GaAl$_{3}$P$_{3}$Sb (Cm, no. 8), P = 1 GPa by HSE06 hybrid DFT => calculated min. direct gap 1.057 eV